Computed values

Formula & Symmetry & Case & Theory & Result \\
\hline
ZnHg$_{2}$Cd$_{3}$S$_{6}$ & P3m1, No. 156 & - & hybrid DFT (HSE06) & calculated largest gap near E$_{F}$ 1.303 eV; calculated E$_{LUMO}$ − E$_{HOMO}$ 1.303 eV \\
TiZrAs$_{2}$Te$_{2}$ & Imm2, No. 44 & neutral Te on the Ti site, supercell size: 30 atoms, reference: pure elements & DFT-PBEsol & E$_{f}$ 4.3 eV \\
Zn$_{3}$CdSTe$_{3}$ & Pm, No. 6 & neutral vacant Cd site (next to 1 S and 3 Te), supercell size: 32 atoms, reference: pure elements & DFT-PBEsol & E$_{f}$ 2.2 eV \\
Cd3Zn2Te5 & Cm & - & Stillinger-Weber (force field) & bulk modulus B 47 GPa \\